Simulation summary

[PBEsol] (01-15)-oriented Pt2PdLa surface (No. 166): surface energy per unit area = 1.56 J/m^2
[r²SCAN+rVV10] Hf3Ge2As4 (No. 62): mean atomic volume = 18.4 Å3/atom
[r²SCAN+rVV10] CdHg2MgSe4 (No. 121): theoretical density = 6.32 g/cc, decomposition energy (negative if stable) = 28 meV per atom, cohesive energy (E_coh) = 2.58 eV atom⁻¹
[r²SCAN+rVV10] (1 0 0)-oriented RhGeRuTe3 surface (No. 4): surface energy per unit area = 0.96 J/m^2
[HSE06] CsMgAs (P4/nmm): calculated E_g = 1.87 eV
[r²SCAN+D4] SbAsSeS2 (No. 4): calculated min. direct gap = 1.93 eV
[r²SCAN] Pt2LaBaSi6 (No. 38): theoretical density = 7.30 g/cc, decomposition energy (negative if stable) = 6 meV per atom, cohesive energy (E_coh) = 5.30 eV atom⁻¹, N(E_F) = 0.29 per eV per atom
[r²SCAN+rVV10] mercury indium selenide (HgIn2Se4) (No. 121): E_form = -0.58 eV atom⁻¹